At the transition-state theory on rev-vdW-DF2//r²SCAN+rVV10 level, the etch step (*O)3SiBr + HF(g) → (*O)2SiBrF + *OH (HF breaking the Si-O back bond) on α-cristobalite SiO2(101) with 4.9 single silanols per nm² (1.63 nm² cell) (remark: r2SCAN+rVV10 missed its lab check on barriers) shows a log base 10 of the number of barrier crossings per second per open site from the gas at 25 °C and 1 Torr of -13.2, a log base 10 of the number of barrier crossings per second per open site from the gas at 250 °C and 1 Torr of -6.6, a log base 10 of the number of barrier crossings per second per open site from the gas at 600 °C and 1 Torr of -3.0, a log10 of the rate constant in s⁻¹ for passage from the adsorbed state through the TS at 25 °C of -12.0, a log10 of the rate constant in s⁻¹ for passage from the adsorbed state through the TS at 250 °C of -1.6 and a log10 of the rate constant in s⁻¹ for passage from the adsorbed state through the TS at 600 °C of 3.9.
At the transition-state theory on HSE06-D3(BJ)//r²SCAN+rVV10 with a ωB97M-V cluster correction level, the etch step (*Si)CF3 + HF(g) → *SiF + CHF3(g) (HF breaking the last C-Si back bond; once the site has reacted with 2 F2; C in place of the reacting Si atom) on Si(100)-2×1 with the dangling bond of every dimer atom saturated by one F (supercell cross-section 1.18 nm²) (remark: r2SCAN+rVV10 missed its lab check on barriers) shows a log base 10 of the number of barrier crossings per second per open site from the gas at 25 °C and 1 Torr of -26.1, a log base 10 of the number of barrier crossings per second per open site from the gas at 250 °C and 1 Torr of -13.5, a log base 10 of the number of barrier crossings per second per open site from the gas at 600 °C and 1 Torr of -6.7, a log10 of the rate constant in s⁻¹ for passage from the adsorbed state through the TS at 25 °C of -20.5 and a log10 of the rate constant in s⁻¹ for passage from the adsorbed state through the TS at 250 °C of -6.2.